Formula & Symmetry & Case & Method & Remark & Result & lab value \\
\hline
GaRbCs₂OS₂ (001) surface & P2₁/c, No. 14 & - & r²SCAN & perhaps lowered by a distortion & surface energy σ 0.27 J/m^2 & - \\
Sc₃S₄ & Cmmm, No. 65 & spin-orbit: if heavy & r²SCAN & - & ρ_ph(300 K) along the best-conducting direction (r2SCAN, SOC-corrected where applicable) 23.09 micro-ohm cm; maximum-to-minimum directional resistivity ratio from r2SCAN with any spin-orbit coupling correction 1.08; r2SCAN Ziman electron-phonon resistivity at 77 K, SOC-corrected where applicable 2.21 micro-ohm cm; d ln ρ_e-ph/dT at room temperature (r2SCAN, SOC-corrected where applicable) 0.396 % per K; electron Drude lifetime τ_D at room temperature from r2SCAN, with spin–orbit correction if any 15.4 fs; intraband plasma energy at the r2SCAN level 3.66 eV & - \\
YLiF₄ & I4₁/a, No. 88 & - & HSE06 & - & BTE-calculated κ_latt in the direction of easiest heat flow at room temperature (DFT-HSE06) 6.21 W/m·K & - \\
Ga₃Sr₃N₅ & P-1, No. 2 & - & HSE06 & - & calculated lowest direct bandgap 2.58 eV; calculated band gap in the presence of spin-orbit coupling 2.58 eV; mass density 5.35 g/cm3; energy above the lowest-energy combination of other phases -1 meV per atom & density 5.322 g/cm³ (triclinic, calculated from X-ray cell) \\
MoO3 & R3c & - & r²SCAN & - & magnetic moment 0.00 μB per atom & - \\
RuTcY (011) surface & Imma, No. 74 & - & r²SCAN & - & work function Φ 2.63 eV & - \\
AlSiCN & Pmn2₁, No. 31 & - & r²SCAN & - & phonon thermal conductivity κ_ph in the direction where it is highest, from the Boltzmann equation with r2SCAN at room temperature 298.48 W/m·K & - \\
Al₂CdGeP₄ & I-42m, No. 121 & - & r²SCAN & - & V/N 21.4 Å³/atom & - \\
FeK₂O₄ & Pnma, No. 62 & compare: mixture & LDA & - & V_0 (LDA) 14.80 Å³/atom; LDA formation energy -1.666 eV atom⁻¹; largest magnetic moment on any atom from DFT-LDA 1.13 μB & formation enthalpy -1027 kJ/mol \\
BPH2 & P3m1 & (11-20) surface & r2SCAN+rVV10 & - & surface energy σ 1.31 J/m^2 & - \\
Zr₇Al₂MgN₁₁ & Cm, No. 8 & - & r²SCAN & - & ΔH_f -1.72 eV atom⁻¹ & - \\
Ba₃BN₃ & P6₃/m, No. 176 & - & r²SCAN & - & V/N 21.6 Å³/atom & - \\